Simulation summary

Within DFT-PBE, CoAl3 (#123) (remark: without LO-TO splitting) is found to have a maximum zone-center phonon frequency (no LO-TO splitting) of 308 1/cm. Within WC, Ni2MnTl (#225) (remark: without LO-TO splitting) is found to have a maximum zone-center phonon frequency (no LO-TO splitting) of 209 1/cm.